Simulation summary

At the PBEsol level, cleavage through a sheet of Sn on Co sites in the (0001) plane of Co (P63/mmc) (4.78 Sn per nm² or 1 per 4 primitive cells of the plane, neutral cell, cut between atomic planes 1.98 Å apart) shows a tensile stress across the cleavage plane when rigidly opened by 0.25 Å of 24.5 GPa, a tensile stress across the cleavage plane when rigidly opened by 0.45 Å of 29.8 GPa, a tensile stress across the cleavage plane when rigidly opened by 0.51 Å of 30.0 GPa, a tensile stress across the cleavage plane when rigidly opened by 0.65 Å of 29.0 GPa, a tensile stress across the cleavage plane when rigidly opened by 0.9 Å of 24.5 GPa and a tensile stress across the cleavage plane when rigidly opened by 1.4 Å of 14.0 GPa.
At the r2SCAN level, cleavage along a (111) plane doped with Pb at Al sites in Al (Fm3̄m, No. 225) (Pb coverage 3.63 atoms nm⁻² or 1 per 4 primitive 1×1 cells, no net cell charge, cleavage through a 2.30 Å interlayer gap) shows a tensile stress across the cleavage plane when rigidly opened by 0.25 Å of 6.85 GPa, a tensile stress across the cleavage plane when rigidly opened by 0.45 Å of 8.31 GPa, a tensile stress across the cleavage plane when rigidly opened by 0.65 Å of 7.86 GPa, a tensile stress across the cleavage plane when rigidly opened by 0.9 Å of 6.68 GPa, a tensile stress across the cleavage plane when rigidly opened by 1.4 Å of 4.31 GPa and a tensile stress across the cleavage plane when rigidly opened by 2.2 Å of 2.04 GPa.